Calculated properties

| Crystal | Space group | Case | Theory | Remark | Result | experiment |
|---|---|---|---|---|---|---|
| BaSrRu2O6 | P3m1 | - | DFT-PBEsol | - | formation energy -1.9 eV per atom | - |
| nickel germanide | P213 | -2% uniaxial strain along [111] | DFT-r2SCAN | doubtful: the average over energy may be far from the value at the Fermi level itself, and can even change the other way | density of states within about 0.2 eV of the Fermi level 0.383 states/eV per atom | - |
| FeZn2Al6 | P-62m | -0.5% biaxial strain in the (0001) plane | DFT-r2SCAN | - | lattice constant a 7.054 Å; lattice constant c 3.018 Å; density 4.449 g/cm³; mean distance to the nearest neighbour 2.512 Å; shortest distance from Fe to its first shell of neighbours 2.420 Å; longest distance from Fe to its first shell of neighbours 2.567 Å | - |
| ordered Ba0.5Ca0.5Al2Se2Te2 | C222 | - | DFT-PBEsol | - | volume 30 Å³ per atom | - |
| ordered CoS0.25Se0.75 | Pmn21 | - | MS0 | - | computed band gap 0.0 eV | - |
| Na2NiCl5 | I4mm | - | mTASK | - | net magnetic moment 0.1 μB per atom | - |
| CH4N2Se | P21212 | - | DFT (LDA) | doubtful | hole mass (harmonic mean over directions) 1.540 m_e | - |
| ordered Mg0.5Zn0.5GaAlO4 | Imm2 | -1.5% biaxial strain in the (001) plane | DFT-HSE06 | - | onset of strong absorption (10 per μm) 6.416 eV; reflectance at 589 nm 7.157 %; refractive index at 589 nm 1.730; extinction coefficient at 589 nm 0.000; refractive index at 193 nm 1.959; extinction coefficient at 193 nm 0.153 | - |
| Ni2Ag2In5Bi | P3m1 | at 1.5 GPa | DFT-PBEsol | - | volume 20 Å³ per atom | - |
| HfIrSn | P-62m | - | PET-OMat-S (machine-learned potential) | - | formation energy -0.7 eV per atom | - |
| SrB6 | Pm-3m | - | DFT-HSE06 | - | formation energy -0.5 eV per atom | formation enthalpy = -50.4 kcal/mol (298 K) |
| ordered In0.8Al0.2P0.6Sb0.4 | Imm2 | on the lattice of In4AlAs3Sb2 | DFT-PBEsol | - | computed band gap 0.0 eV | - |
| SiCoGe | Pnma | +1% uniaxial strain along [010] | DFT-r2SCAN | - | lattice constant a 7.007 Å; lattice constant b 3.812 Å; lattice constant c 6.314 Å; density 6.288 g/cm³; mean distance to the nearest neighbour 2.312 Å; shortest distance from Co to its first shell of neighbours 2.267 Å | - |
| O | P42/mnm | - | r2SCAN+rVV10 | - | volume 16 Å³ per atom | - |
| CoIrAgCu | Pmm2 | - | DFT (LDA) | - | volume 13 Å³ per atom | - |
| In3Ga2BSb6 | P3m1 | -1% biaxial strain in the (11-20) plane | PET-OMat-S (machine-learned potential) | - | energy relative to the unstrained cell 1.647 meV/atom; mean in-plane stress, positive in tension -0.848 GPa | - |
| Ni4Pt4Cu | I4/mmm | +3% biaxial strain in the (110) plane, other dimensions held | MACE-MPA-0 (machine-learned potential) | - | energy relative to the unstrained cell 29.94 meV/atom; mean in-plane stress, positive in tension 11.01 GPa | - |
| Zr3TaSn2 | P-3m1 | - | DFT-r2SCAN | - | density 9.004 g/cm³; mean distance to the nearest neighbour 2.920 Å; lattice constant a 4.970 Å; lattice constant c 5.967 Å; mean distance from the Zr site to its 14 nearest neighbours 3.241 Å | - |
| HfZr2Se6 | P-31c | +1% biaxial strain in the (0001) plane | HSE06+D3(BJ) | - | computed smallest direct gap 1.739 eV | - |
| Al4CO4 | Cmc21 | +1% biaxial strain in the (001) plane | DFT-r2SCAN | - | computed band gap 4.3 eV | - |
| Mn2IrN | P-6m2 | - | TASK | - | computed band gap 0.0 eV | - |
| potassium oxopentachloromolybdate(V) | I4mm | - | HLE17 | - | net magnetic moment 0.1 μB per atom | - |
| Ni4In3Sn2Sb | P3m1 | -3.6% biaxial strain in the (0001) plane | PBEsol+DMFT | - | largest lasting moment of a d shell in the paramagnet 0.036 μB; largest instantaneous moment of a d shell 0.958 μB; mass enhancement of the quasiparticles 1.156 | - |
| LuZnSn | P63/mmc | - | DFT-PBEsol | - | formation energy -0.5 eV per atom | - |
| Bi3SbS3 | P21/m | +2% biaxial strain in the (100) plane | DFT-PBEsol | - | hole mass (harmonic mean over directions) 0.141 m_e; energy relative to the unstrained cell 4.967 meV/atom; mean in-plane stress, positive in tension 1.346 GPa | - |
| Hf2VTe6 | C2/m | - | HSE06+D3(BJ) | - | volume 28 Å³ per atom | - |
| CdSe | Fm-3m | +5.4% shear strain between [110] and [001] | AM05 | - | density of states within about 0.2 eV of the Fermi level 0.288 states/eV per atom; mean Fermi velocity 4.073 10⁵ m/s | - |
| Nb3Ru2Mo2 | R-3m | - | HISS | - | density of states within about 0.2 eV of the Fermi level 0.547 states/eV per atom | - |
| C10H10Cl2ZnN6O2 | P-1 | - | r2SCAN+D3(BJ)-ATM | - | mean electron effective mass 4.34 electron masses | - |
| MnCoZn2 | P4/mmm | - | RPA@PBEsol | doubtful: it includes the strain energy of another functional's geometry | formation energy 0.0 eV per atom | - |
| SrGeH6 | R-3m | - | DFT-r2SCAN | - | elastic Debye temperature 411.9 K | - |
| ZrSnPtSe3Te3 | Cm | +0.8% biaxial strain in the (100) plane | r2SCAN+D3(BJ) | - | longest distance from Pt to its first shell of neighbours 2.680 Å; strain normal to the (100) plane -0.999 % | - |